DFT results

With HSE06+D3, we obtain for a free-standing 2D crystal of SrI2 (strontium iodide) (No. 166) (1 layer) a mean nearest-neighbour distance of 3.297 Å, a thickness t measured between outermost atomic centres of 3.590 Å and an a-axis lattice constant of 4.789 Å.

With PBEsol, we obtain for a (100) film of IrPTe (about 10 Å thick (on the ordered crystal's own axes), with S for the outermost Te) a mean nearest-neighbour distance of 2.302 Å, a thickness t measured between outermost atomic centres of 7.494 Å and a substituent–host NN distance in the slab of 2.200 Å.

With r²SCAN+D3(BJ), we obtain for a free-standing 2D crystal of LaGeI (No. 164) (1 layer) a mean nearest-neighbour distance of 3.009 Å, a thickness t measured between outermost atomic centres of 8.318 Å and an a-axis lattice constant of 4.386 Å.

Calculations on a (111)-oriented surface of titanium gallium oxide Ti6Ga2O (No. 225) (13.9 Å film) with r2SCAN yield a mean nearest-neighbour distance of 2.255 Å, a distance between the top and bottom atomic planes of the slab of 11.93 Å and a shortest interatomic distance of 2.057 Å.

With HSE06, we obtain for a (010)-oriented LaSeO3F surface (No. 11) (7.4 Å film) a mean nearest-neighbour distance of 1.908 Å, a distance between the top and bottom atomic planes of the slab of 6.010 Å and a shortest interatomic distance of 1.680 Å.

Calculations on a (100)-oriented surface of NbO2 (niobium dioxide) (No. 2) (8.3 Å film) with r2SCAN yield a mean nearest-neighbour distance of 1.923 Å, a distance between the top and bottom atomic planes of the slab of 7.223 Å and a shortest interatomic distance of 1.855 Å.

Calculations on a (001)-oriented surface of sodium copper zirconium sulfide Na2Cu2ZrS4 (No. 12) (6.5 Å film) with HSE06 yield a mean nearest-neighbour distance of 2.450 Å, a distance between the top and bottom atomic planes of the slab of 4.781 Å and a shortest interatomic distance of 2.293 Å.

Calculations on a sheet of MoVSe2Te2 (Pm) (2 layers) with r²SCAN+rVV10 yield a mean nearest-neighbour distance of 2.568 Å, a thickness t measured between outermost atomic centres of 10.20 Å and a mean spacing of neighbouring layers of 6.610 Å.